A pair made of La incorporated on the Hf sublattice and Lu incorporated on the Hf sublattice in monoclinic HfO2 [P21/c] (charge -1, spin 1/2, about C1 symmetry, nucleus: Hf with 7 O at 2.01 to 2.32 Å, 2.07 Å from the atom with the most spin) was studied in DD-PBE0 on HSE06 geometries (remark: this charge is never the stable one; the isotropic part lacks core polarization), where its isotropic ¹⁷⁷Hf hyperfine coupling a equals -23.9 MHz and its axial ¹⁷⁷Hf hyperfine coupling b (A∥ = a + 2b) equals -1.00 MHz.